H2Se adsorbed on bare C54-TiSi2(001), coverage 0.64 per nm², intact by optB88-vdW (remark: the thin slab distorts; the surface is metastable, as it has a lower form; at best metastable, as a reacted form is lower in r2SCAN+rVV10) → shortest bond from adsorbate Se to surface Ti 2.73 angstrom